DFT-r2SCAN predicts that a K dopant on a Ca site in AuScCaSe3 (space group P21/m, #11) (1-in-4 replacement) has a lattice constant a of 8.119 Å, a cell length b of 3.969 Å, a cell length c of 9.244 Å, a mean dopant–neighbour distance over the 7 closest atoms of 3.212 Å and a change in cell volume per atom of 5.721 %. DFT-r2SCAN gives LaFeAl2O6 (space group R3) (remark: not the ground state) a lattice constant a of 5.175 Å and a cell length c of 13.30 Å. DFT-r2SCAN gives an Al dopant on an As site (site 2 of 3) in CuCo3La2As4 (space group P-4m2, #115) (with 12.5% aluminum) a lattice constant a of 4.192 Å, a cell length c of 9.760 Å, a mean dopant–neighbour distance over the 4 closest atoms of 2.408 Å and a change in cell volume per atom of -0.246 %. DFT-r2SCAN gives a Mo dopant on a Nb site (3-fold site) in AlNb4C3 MAX phase (with 12.5% molybdenum) a lattice constant a of 3.137 Å, a cell length c of 24.11 Å, a mean dopant–neighbour distance over the 3 closest atoms of 2.093 Å and a change in cell volume per atom of -1.003 %.